* HfTiGe2C4 [P3m1]: MS0 directional harmonic mean hole mass ⟨1/mh*⟩⁻¹ 1.370 m₀
* ordered Cs1.5Rb0.5PdTe2 [No. 5]: rev-vdW-DF2 average volume per atom 38 Å³/atom
* SrNbO3 [R-3c]: HISS density of states N(E) averaged over approximately EF ± 0.2 eV 0.230 states/eV per atom
* ZnCdMgO3 [No. 156], uniaxially strained by +0.75% along [1-100]: MACE-MPA-0 (machine-learned potential) energy relative to the unstrained structure 0.223 meV atom⁻¹, uniaxial stress (tension positive) 0.703 GPa
* rock-salt ScS [No. 225], uniaxially strained by -1.5% along [001]: rev-vdW-DF2 (remark: without LO-TO splitting) highest phonon wavenumber at q = 0 (without LO–TO splitting) 353 cm^-1
* Ca2N2S [No. 15]: HISS average volume per atom 18 Å³/atom
* AlPtFeMn [No. 216]: r2SCAN+rVV10 (remark: doubtful: the run may have ended in a false, metastable or unconverged electronic or spin state) density of states N(E) averaged over approximately EF ± 0.2 eV 1.288 states/eV per atom, mean magnitude of the group velocity on the Fermi surface 2.163 10⁵ m/s, spin polarization near the Fermi level -68.68 %, largest local spin magnetic moment μ_spin 3.501 μB
* GaZrSi [No. 187]: DFT-PBEsol E_f -0.4 eV atom⁻¹
* Zr2ZnN [No. 166]: DFT-PBEsol ΘD (elastic) 389.6 K
* Ni3Ti2ZrSi3 [No. 156], (0001) biaxial strain, ε = +3%: DFT (r2SCAN) (remark: doubtful) average high-frequency dielectric constant 19.71, direction-averaged n(0) 4.440
* WZn3N4 [No. 121]: PET-MAD-S 1.6 (machine-learned potential) bulk elastic modulus 156 GPa
* AlZr6C [No. 148]: DFT-PBEsol stiffness matrix element C33 184.1 GPa, stiffness matrix element C44 34.74 GPa, νH 0.345, aggregate compressional wave velocity VP 4.989 km/s, polycrystalline shear wave velocity 2.425 km/s, ΘD (elastic) 300.3 K
* AlW2Nb3 [No. 123], keeping the V3W2Al lattice: DFT-PBEsol ρ0λ along c 9.445 10⁻¹⁶ Ω m²
* ZrCoBi [F-43m], +2% uniaxial strain along [110], other dimensions held: DSH+SOC calculated Eg (direct) 1.294 eV
* TiZrHfTe6 [No. 146]: r2SCAN+rVV10 calculated energy band gap 0.0 eV
* ordered AlP0.25As0.25Sb0.5 [No. 25]: DFT (LDA) (remark: doubtful: it includes the strain energy of another functional's geometry) E_f -0.3 eV atom⁻¹
* Ag7CuP4 [No. 215]: PET-MAD-S 1.6 (machine-learned potential) polycrystalline shear wave velocity 1.830 km/s, ΘD (elastic) 234.4 K
* Cs2SeN2 [No. 166]: MACE-MPA-0 (machine-learned potential) (remark: doubtful: it relaxed to a cell whose proportions differ from the given one's by over 8%) bulk elastic modulus 15 GPa
* BaPdAlSi2 [I4mm]: DFT-PBEsol (remark: without LO-TO splitting) highest phonon wavenumber at q = 0 (without LO–TO splitting) 309 cm^-1
* InNb4C2Se [No. 187]: vdW-DF-cx (remark: doubtful: it includes the strain energy of another functional's geometry) E_f -0.6 eV atom⁻¹
* ZnCuBa2Ge2 [No. 187]: TM (remark: doubtful: it includes the strain energy of another functional's geometry) E_f -0.4 eV atom⁻¹
* PbHfGe2O8 [No. 10], keeping the HfSnGe2O8 lattice: hybrid DFT (HSE06) calculated Eg (direct) 2.581 eV
* Ca2BrF3 [Pn-3m]: DFT (r2SCAN) average volume per atom 18 Å³/atom
* SnGa2Cu2 [No. 164]: PET-OMat-S (machine-learned potential) average volume per atom 18 Å³/atom